{"compound": "Bi3InTa4O16", "space_group": "P1, #1", "method": "r²SCAN+rVV10", "splitting between the lowest and next conduction bands at the conduction band minimum [eV]": 0.61, "minimum splitting between the top two valence bands near the VBM [eV]": 0.20, "smallest principal effective mass of holes [m_0]": 1.36, "largest principal effective mass of holes [m_0]": 11.93, "energy separation between the VBM and the opposite-spin valence band edge [eV]": 0.00, "energy separation between the highest and second-highest valence bands at the VBM k-point [eV]": 0.43}
{"compound": "AgZnGaTe3", "space_group": "I-42d", "method": "r²SCAN+rVV10", "splitting between the lowest and next conduction bands at the conduction band minimum [eV]": 0.94, "minimum splitting between the top two valence bands near the VBM [eV]": 0.00, "smallest principal effective mass of holes [m_0]": 0.52, "largest principal effective mass of holes [m_0]": 0.53, "energy separation between the VBM and the opposite-spin valence band edge [eV]": 0.00, "energy separation between the highest and second-highest valence bands at the VBM k-point [eV]": 0.07}
{"compound": "CuMnGaS3", "space_group": "Cm", "method": "r²SCAN+rVV10", "splitting between the lowest and next conduction bands at the conduction band minimum [eV]": 0.45, "minimum splitting between the top two valence bands near the VBM [eV]": 0.23, "smallest principal effective mass of holes [m_0]": 0.47, "largest principal effective mass of holes [m_0]": 35.12, "energy separation between the VBM and the opposite-spin valence band edge [eV]": 0.00, "energy separation between the highest and second-highest valence bands at the VBM k-point [eV]": 0.84}
{"compound": "In2O3", "space_group": "Pbcn", "method": "r²SCAN+rVV10", "splitting between the lowest and next conduction bands at the conduction band minimum [eV]": 3.94, "minimum splitting between the top two valence bands near the VBM [eV]": 0.00, "smallest principal effective mass of holes [m_0]": 4.16, "largest principal effective mass of holes [m_0]": 5.69, "energy separation between the VBM and the opposite-spin valence band edge [eV]": 0.00, "energy separation between the highest and second-highest valence bands at the VBM k-point [eV]": 0.05}
{"compound": "Y2O2(O2)", "space_group": "C2/m, #12", "method": "r2SCAN", "splitting between the lowest and next conduction bands at the conduction band minimum [eV]": 1.54, "minimum splitting between the top two valence bands near the VBM [eV]": 0.06, "smallest principal effective mass of holes [m_0]": 1.46, "largest principal effective mass of holes [m_0]": 7.20, "energy separation between the VBM and the opposite-spin valence band edge [eV]": 0.00, "energy separation between the highest and second-highest valence bands at the VBM k-point [eV]": 0.85}
{"compound": "3C-SiC", "space_group": "F-43m", "method": "r2SCAN", "splitting between the lowest and next conduction bands at the conduction band minimum [eV]": 3.11, "minimum splitting between the top two valence bands near the VBM [eV]": 0.00, "smallest principal effective mass of holes [m_0]": 0.65, "largest principal effective mass of holes [m_0]": 0.65, "energy separation between the VBM and the opposite-spin valence band edge [eV]": 0.00, "energy separation between the highest and second-highest valence bands at the VBM k-point [eV]": 0.00, "measured": "hole mass 0.45 m_e (3C)"}
{"compound": "PbMgCdO4", "space_group": "Imma", "method": "r²SCAN+rVV10", "splitting between the lowest and next conduction bands at the conduction band minimum [eV]": 2.42, "minimum splitting between the top two valence bands near the VBM [eV]": 0.00, "smallest principal effective mass of holes [m_0]": 3.98, "largest principal effective mass of holes [m_0]": 4.64, "energy separation between the VBM and the opposite-spin valence band edge [eV]": 0.00, "energy separation between the highest and second-highest valence bands at the VBM k-point [eV]": 0.07}
{"compound": "K2PbBe2F8", "space_group": "R-3m", "method": "r²SCAN+rVV10", "splitting between the lowest and next conduction bands at the conduction band minimum [eV]": 1.14, "minimum splitting between the top two valence bands near the VBM [eV]": 0.85, "smallest principal effective mass of holes [m_0]": 4.51, "largest principal effective mass of holes [m_0]": 7.24, "energy separation between the VBM and the opposite-spin valence band edge [eV]": 0.00, "energy separation between the highest and second-highest valence bands at the VBM k-point [eV]": 1.00}
{"compound": "SrSbO2Cl", "space_group": "Cmcm, #63", "method": "r²SCAN+rVV10", "splitting between the lowest and next conduction bands at the conduction band minimum [eV]": 1.11, "minimum splitting between the top two valence bands near the VBM [eV]": 1.03, "smallest principal effective mass of holes [m_0]": 1.07, "energy separation between the VBM and the opposite-spin valence band edge [eV]": 0.00, "energy separation between the highest and second-highest valence bands at the VBM k-point [eV]": 1.27}
{"compound": "Mg2HgZnS4", "space_group": "I-42m, #121", "method": "r2SCAN", "splitting between the lowest and next conduction bands at the conduction band minimum [eV]": 1.86, "minimum splitting between the top two valence bands near the VBM [eV]": 0.00, "smallest principal effective mass of holes [m_0]": 0.98, "largest principal effective mass of holes [m_0]": 1.33, "energy separation between the VBM and the opposite-spin valence band edge [eV]": 0.00, "energy separation between the highest and second-highest valence bands at the VBM k-point [eV]": 0.00}
{"compound": "MgIn2GeN4", "space_group": "I-42m, #121", "method": "r2SCAN", "splitting between the lowest and next conduction bands at the conduction band minimum [eV]": 2.80, "minimum splitting between the top two valence bands near the VBM [eV]": 0.00, "smallest principal effective mass of holes [m_0]": 1.19, "largest principal effective mass of holes [m_0]": 1.21, "energy separation between the VBM and the opposite-spin valence band edge [eV]": 0.00, "energy separation between the highest and second-highest valence bands at the VBM k-point [eV]": 0.00}
{"compound": "LiLuS2", "space_group": "R-3m, #166", "method": "r²SCAN+rVV10", "splitting between the lowest and next conduction bands at the conduction band minimum [eV]": 3.26, "minimum splitting between the top two valence bands near the VBM [eV]": 0.00, "smallest principal effective mass of holes [m_0]": 0.41, "largest principal effective mass of holes [m_0]": 2.13, "energy separation between the VBM and the opposite-spin valence band edge [eV]": 0.00, "energy separation between the highest and second-highest valence bands at the VBM k-point [eV]": 0.15}
{"compound": "CdAsO2Cl", "space_group": "P21/m", "method": "r²SCAN+rVV10", "splitting between the lowest and next conduction bands at the conduction band minimum [eV]": 1.42, "minimum splitting between the top two valence bands near the VBM [eV]": 1.03, "smallest principal effective mass of holes [m_0]": 1.52, "largest principal effective mass of holes [m_0]": 2.89, "energy separation between the VBM and the opposite-spin valence band edge [eV]": 0.00, "energy separation between the highest and second-highest valence bands at the VBM k-point [eV]": 1.40}
{"compound": "Cu2CdSiSe2S2", "space_group": "C2, #5", "method": "r2SCAN", "splitting between the lowest and next conduction bands at the conduction band minimum [eV]": 0.99, "minimum splitting between the top two valence bands near the VBM [eV]": 0.01, "smallest principal effective mass of holes [m_0]": 0.71, "largest principal effective mass of holes [m_0]": 1.78, "energy separation between the VBM and the opposite-spin valence band edge [eV]": 0.00, "energy separation between the highest and second-highest valence bands at the VBM k-point [eV]": 0.02}
{"compound": "Ca2Ti3O8", "space_group": "C2/m, #12", "method": "r2SCAN", "splitting between the lowest and next conduction bands at the conduction band minimum [eV]": 0.23, "minimum splitting between the top two valence bands near the VBM [eV]": 0.11, "smallest principal effective mass of holes [m_0]": 1.99, "largest principal effective mass of holes [m_0]": 2.70, "energy separation between the VBM and the opposite-spin valence band edge [eV]": 0.00, "energy separation between the highest and second-highest valence bands at the VBM k-point [eV]": 0.28}
{"compound": "scheelite-type SrMoO4", "space_group": "I41/a", "method": "r²SCAN+rVV10", "splitting between the lowest and next conduction bands at the conduction band minimum [eV]": 0.30, "minimum splitting between the top two valence bands near the VBM [eV]": 0.00, "smallest principal effective mass of holes [m_0]": 2.50, "largest principal effective mass of holes [m_0]": 13.25, "energy separation between the VBM and the opposite-spin valence band edge [eV]": 0.00, "energy separation between the highest and second-highest valence bands at the VBM k-point [eV]": 0.00}
{"compound": "CaB2C2", "space_group": "I4/mcm, #140", "method": "r2SCAN", "splitting between the lowest and next conduction bands at the conduction band minimum [eV]": 3.29, "minimum splitting between the top two valence bands near the VBM [eV]": 0.73, "smallest principal effective mass of holes [m_0]": 0.45, "largest principal effective mass of holes [m_0]": 0.85, "energy separation between the VBM and the opposite-spin valence band edge [eV]": 0.00, "energy separation between the highest and second-highest valence bands at the VBM k-point [eV]": 1.04}
{"compound": "YCuTe2", "space_group": "P3m1", "method": "r²SCAN+rVV10", "splitting between the lowest and next conduction bands at the conduction band minimum [eV]": 1.87, "minimum splitting between the top two valence bands near the VBM [eV]": 0.00, "smallest principal effective mass of holes [m_0]": 0.28, "largest principal effective mass of holes [m_0]": 0.61, "energy separation between the VBM and the opposite-spin valence band edge [eV]": 0.00, "energy separation between the highest and second-highest valence bands at the VBM k-point [eV]": 0.02}
{"compound": "nordenskiöldine (CaSn(BO3)2)", "method": "r2SCAN", "splitting between the lowest and next conduction bands at the conduction band minimum [eV]": 2.82, "minimum splitting between the top two valence bands near the VBM [eV]": 0.02, "smallest principal effective mass of holes [m_0]": 2.47, "largest principal effective mass of holes [m_0]": 9.25, "energy separation between the VBM and the opposite-spin valence band edge [eV]": 0.00, "energy separation between the highest and second-highest valence bands at the VBM k-point [eV]": 0.32}
{"compound": "Ba2ZnSi2O7", "space_group": "C2/c, #15", "method": "r²SCAN+rVV10", "splitting between the lowest and next conduction bands at the conduction band minimum [eV]": 1.00, "minimum splitting between the top two valence bands near the VBM [eV]": 0.02, "smallest principal effective mass of holes [m_0]": 2.02, "largest principal effective mass of holes [m_0]": 13.02, "energy separation between the VBM and the opposite-spin valence band edge [eV]": 0.00, "energy separation between the highest and second-highest valence bands at the VBM k-point [eV]": 0.15}
{"compound": "Ga3BN4", "space_group": "Cm", "method": "r²SCAN+rVV10", "splitting between the lowest and next conduction bands at the conduction band minimum [eV]": 1.50, "minimum splitting between the top two valence bands near the VBM [eV]": 0.13, "smallest principal effective mass of holes [m_0]": 0.35, "largest principal effective mass of holes [m_0]": 2.34, "energy separation between the VBM and the opposite-spin valence band edge [eV]": 0.00, "energy separation between the highest and second-highest valence bands at the VBM k-point [eV]": 0.23}
{"compound": "Ca4ZnO5", "space_group": "C2/m, #12", "method": "r2SCAN", "splitting between the lowest and next conduction bands at the conduction band minimum [eV]": 1.70, "minimum splitting between the top two valence bands near the VBM [eV]": 0.00, "smallest principal effective mass of holes [m_0]": 1.37, "largest principal effective mass of holes [m_0]": 14.25, "energy separation between the VBM and the opposite-spin valence band edge [eV]": 0.00, "energy separation between the highest and second-highest valence bands at the VBM k-point [eV]": 0.13}
{"compound": "magnesium zirconate (MgZrO3)", "space_group": "R3c, #161", "method": "r²SCAN+rVV10", "splitting between the lowest and next conduction bands at the conduction band minimum [eV]": 0.21, "minimum splitting between the top two valence bands near the VBM [eV]": 0.00, "smallest principal effective mass of holes [m_0]": 3.89, "largest principal effective mass of holes [m_0]": 6.39, "energy separation between the VBM and the opposite-spin valence band edge [eV]": 0.00, "energy separation between the highest and second-highest valence bands at the VBM k-point [eV]": 0.12}
{"compound": "Sr2DyRuO6", "space_group": "C2/m, #12", "method": "r²SCAN+rVV10", "splitting between the lowest and next conduction bands at the conduction band minimum [eV]": 0.56, "minimum splitting between the top two valence bands near the VBM [eV]": 0.16, "smallest principal effective mass of holes [m_0]": 2.49, "largest principal effective mass of holes [m_0]": 5.73, "energy separation between the VBM and the opposite-spin valence band edge [eV]": 0.00, "energy separation between the highest and second-highest valence bands at the VBM k-point [eV]": 0.29}